Computed values

ordered In0.2Ga0.8Sb (R3m, No. 160) / r2SCAN+rVV10 / √⟨u²⟩ per Cartesian component for In at 298 K 0.133 Å / √⟨u²⟩ per Cartesian component for Ga at 298 K 0.113 Å / √⟨u²⟩ per Cartesian component for Sb at 298 K 0.110 Å
Pt2Au (P-3m1), 197Au Mössbauer spectrum / r2SCAN / Au Mössbauer ΔEQ -0.22 mm/s / principal EFG component Vzz at the Au site -2.04 ×10²¹ V/m² / Au quadrupolar asymmetry parameter ηQ 0.00
CrSe2 (chromium diselenide) (P63/mmc, No. 194) / r2SCAN + spin-orbit coupling / magnetocrystalline anisotropy coefficient -1.52 MJ/m³ / MAE -0.57 meV per magnetic atom
BaPd(PO4)2 (C2/m, No. 12), at 300 K / r2SCAN / median lifetime of phonons carrying heat along the best-conducting direction 1.3 ps
orthorhombic perovskite potassium calcium fluoride, La atom occupying a Ca lattice site (LaCa) / r2SCAN with HSE06 band edges / (0/-1) charge transition level below the CBM 0.23 eV
Ca2NF (calcium nitride fluoride) (Fd-3m, No. 227), interstitial H (H_i), in the growth that favours it most / r2SCAN with HSE06 band edges / formation energy (EF = Eg/2) 0.12 eV
Ca4Al6O12S (I-43m, No. 217), at 300 K / r2SCAN / frequency at which the normalised accumulated lattice thermal conductivity for 100 nm crystallites reaches 50% 99 cm-1 / frequency at which the normalised accumulated lattice thermal conductivity for 100 nm crystallites reaches 90% 364 cm-1
Co8Ge (I4/mmm, No. 139) / r2SCAN + spin-orbit coupling / magnetocrystalline anisotropy coefficient -0.39 MJ/m³ / MAE -0.031 meV per magnetic atom